Computed values

SeTeW, nanosheet by PBEsol+SOC => calculated E_gap 0.93 eV
B2 TiZn [Pm-3m], started as CsCl type by GGA-PBEsol => calculated E_gap 0.00 eV